Simulation summary

Task: estimate the PET-OMAD-S (machine-learned potential) result for the (100) surface plane of As2Au2Sr (No. 129) (film 9.0 angstroms in thickness).
Answer: E_surf 0.6 J/m²

Measurements on Al (fcc, Fm-3m) find a mean surface energy of 1.169 J/m² (polycrystal, ultrasonic measurement).
Task: estimate the PW91 result for the (10-10) surface plane of hcp aluminium (No. 194) (film 12.3 angstroms in thickness) (remark: doubtful: it includes the strain energy of another functional's geometry).
Answer: E_surf 0.8 J/m²

In experiments on SiO2 (amorphous), the mean surface energy is 0.259 J/m² (296 K, surface enthalpy, dried precipitated silica gel, heat of solution calorimetry).
Task: estimate the PBE result for the (001) surface plane of alpha-cristobalite silicon(IV) oxide (film 5.3 angstroms in thickness).
Answer: E_surf 1.9 J/m²

Task: estimate the PBEsol result for the (110) surface plane of Fe2PdPt (No. 47) (film 4.3 angstroms in thickness).
Answer: E_surf 2.0 J/m²

As measured, Ag (Fm-3m) has a mean surface energy of 1.1 J/m² (at the melting point).
Task: estimate the MEAM (force field) result for the (0001) surface plane of 4H-metallic silver (film 12.1 angstroms in thickness).
Answer: E_surf 0.8 J/m²

Q: What does PBE give for the (001) surface of RuS2 (Pnnm) (19.8 Å film)?
A: The E_surf is 1.4 J/m².

Q: What does PBE give for the (001) surface plane of ordered Zr0.5Ti0.5O2 (No. 13) (film 5.2 angstroms in thickness)?
A: The E_surf is 0.9 J/m².

Task: estimate the PET-OMat-S (machine-learned potential) result for the (010) surface plane of ordered Ba0.5Sr0.5ZnOS (No. 38) (film 9.6 angstroms in thickness).
Answer: E_surf 0.6 J/m²